formula, case, method, minimum tellurium-to-fluorine bond distance [Å], greatest distance from Te to a bonded F atom [Å], Te–O(hydroxo) bond length [Å]
aqueous [TeF4(OH)]⁻, "distorted square pyramidal, singlet", B3LYP-D4/C-PCM with no outer waters, 2.040, 2.066, 1.960